Simulation summary

Rh<sub>12</sub>Si<sub>5</sub> (space group I4/m)
functional: DFT-r2SCAN
interband ε2 (3 eV): 14
interband ε2 (5 eV): 7.4

TaRhIr<sub>2</sub> (space group P4/mmm)
functional: DFT-r2SCAN
interband ε2 (0.5 eV): 7.4
interband ε2 (0.75 eV): 17
interband ε2 (1 eV): 33
interband ε2 (1.25 eV): 38
interband ε2 (1.5 eV): 24
interband ε2 (2 eV): 29

Sc<sub>4</sub>Se<sub>2</sub>S (space group Cmmm)
functional: DFT-r2SCAN
interband ε2 (0.5 eV): 49
interband ε2 (0.75 eV): 39
interband ε2 (1 eV): 32
interband ε2 (1.25 eV): 24
interband ε2 (1.5 eV): 18
interband ε2 (2 eV): 12

Ba<sub>2</sub>Zn (space group I4/mmm)
functional: r2SCAN+rVV10
interband ε2 (3 eV): 5.8
interband ε2 (5 eV): 2.9

Sr<sub>2</sub>PdSi<sub>2</sub> (space group C2/m)
functional: DFT-r2SCAN
interband ε2 (3 eV): 8.3
interband ε2 (5 eV): 5.8

YPd<sub>5</sub>Au<sub>2</sub> (space group Pbam)
functional: DFT-r2SCAN
interband ε2 (0.5 eV): 55
interband ε2 (0.75 eV): 44
interband ε2 (1 eV): 44
interband ε2 (1.25 eV): 35
interband ε2 (1.5 eV): 29
interband ε2 (2 eV): 18

Mo4Ir5Zn (space group P4/mmm)
functional: DFT-r2SCAN
interband ε2 (0.5 eV): 50
interband ε2 (0.75 eV): 37
interband ε2 (1 eV): 40
interband ε2 (1.25 eV): 38
interband ε2 (1.5 eV): 37
interband ε2 (2 eV): 36

Ca2Rh3PdGa4 (space group P-4m2)
functional: DFT-r2SCAN
interband ε2 (3 eV): 8.8
interband ε2 (5 eV): 4.2

Ca<sub>2</sub>Cu<sub>4</sub>As<sub>3</sub>P (space group P-4m2)
functional: DFT-r2SCAN
interband ε2 (3 eV): 13
interband ε2 (5 eV): 8.0

Ca<sub>12</sub>Bi<sub>4</sub>N<sub>3</sub>S (space group Im-3m)
functional: r2SCAN+rVV10
interband ε2 (3 eV): 9.6
interband ε2 (5 eV): 6.9

MgInSn<sub>6</sub> (space group P4/mmm)
functional: DFT-r2SCAN
interband ε2 (0.5 eV): 211
interband ε2 (0.75 eV): 124
interband ε2 (1 eV): 78
interband ε2 (1.25 eV): 48
interband ε2 (1.5 eV): 43
interband ε2 (2 eV): 24

SrGeBi (space group Cmcm)
functional: r2SCAN+rVV10
interband ε2 (0.5 eV): 37
interband ε2 (0.75 eV): 50
interband ε2 (1 eV): 46
interband ε2 (1.25 eV): 27
interband ε2 (1.5 eV): 16
interband ε2 (2 eV): 11

Ta<sub>6</sub>PtSb (space group Pm-3)
functional: DFT-r2SCAN
interband ε2 (3 eV): 20
interband ε2 (5 eV): 13

TiTa<sub>5</sub>C<sub>3</sub> (space group C2/m)
functional: DFT-r2SCAN
interband ε2 (3 eV): 16
interband ε2 (5 eV): 9.5

Ta<sub>4</sub>W<sub>3</sub>Pt (space group Pmmm)
functional: DFT-r2SCAN
interband ε2 (0.5 eV): 75
interband ε2 (0.75 eV): 53
interband ε2 (1 eV): 48
interband ε2 (1.25 eV): 47
interband ε2 (1.5 eV): 44
interband ε2 (2 eV): 30

full-Heusler Co<sub>2</sub>VGa
functional: DFT-r2SCAN
interband ε2 (3 eV): 25
interband ε2 (5 eV): 7.8

Cr<sub>3</sub>Fe<sub>3</sub>GeAs<sub>2</sub> (space group P-62m)
functional: DFT-r2SCAN
interband ε2 (3 eV): 12
interband ε2 (5 eV): 9.8

La<sub>6</sub>Si<sub>2</sub>Te<sub>3</sub>Se (space group C2/m)
functional: r2SCAN+rVV10
interband ε2 (3 eV): 7.5
interband ε2 (5 eV): 8.8

MgIr (space group C2/m)
functional: DFT-r2SCAN
interband ε2 (3 eV): 20
interband ε2 (5 eV): 8.3

Nb<sub>9</sub>Ni<sub>4</sub>Ge (space group I4/mcm)
functional: DFT-r2SCAN
interband ε2 (3 eV): 19
interband ε2 (5 eV): 12

La6Ge3I5 (space group C2/m)
functional: r2SCAN+rVV10
interband ε2 (0.5 eV): 1.1
interband ε2 (0.75 eV): 1.8
interband ε2 (1 eV): 4.5
interband ε2 (1.25 eV): 7.2
interband ε2 (1.5 eV): 5.8
interband ε2 (2 eV): 5.2

V4Mo5 (space group C2/m)
functional: DFT-r2SCAN
interband ε2 (0.5 eV): 136
interband ε2 (0.75 eV): 65
interband ε2 (1 eV): 45
interband ε2 (1.25 eV): 38
interband ε2 (1.5 eV): 33
interband ε2 (2 eV): 29

Pd<sub>3</sub>Cu<sub>2</sub>Ag (space group P4/mmm)
functional: DFT-r2SCAN
interband ε2 (0.5 eV): 22
interband ε2 (0.75 eV): 23
interband ε2 (1 eV): 25
interband ε2 (1.25 eV): 22
interband ε2 (1.5 eV): 20
interband ε2 (2 eV): 16

Y4CAsS2 (space group I4/mmm)
functional: DFT-r2SCAN
interband ε2 (3 eV): 6.0
interband ε2 (5 eV): 7.0